harmonic transition-state theory on r2SCAN+rVV10//rev-vdW-DF2 run on the reaction Ru(tmm)(CO)3* + O* → Ru(CO)3* + CH2C(CH2)CH2O* on Ru(0001) precovered with 5.0 O per nm², 1.59 nm² cell, tmm: trimethylenemethane (remark: the same calculation in rev-vdW-DF2 missed its lab check on clean surfaces' barriers; the barrier may be too low, as DFT didn't follow the whole path; DFT didn't follow the whole path; the saddle is mainly another motion than the bond's breaking; may be too fast, as any rise to the separated fragments isn't counted) finished: log10 k_fwd (s⁻¹ per site, unit coverages) at 200 °C = -2.4, log10 k_fwd (s⁻¹ per site, unit coverages) at 300 °C = 0.2, log10 k_fwd (s⁻¹ per site, unit coverages) at 400 °C = 2.0